Calculated properties

| crystal | case | method | remark | system potential energy measured from that of the unperturbed target and the free projectile [eV] |
|---|---|---|---|---|
| bare Si(100), with buckled dimers (p(2×2)) | one impact of a neutral 25 eV H atom, incident along the normal, on a line that passes 1.79 Å from Si at the top and 0.84 Å from Si 1.4 Å below the top, slab at 0 K, at the moment of the greatest force on the projectile | PBEsol on r²SCAN geometries | not checked against measurements; the pseudopotentials make the closest collision's repulsion too low; one trajectory, not a mean | 20.35 |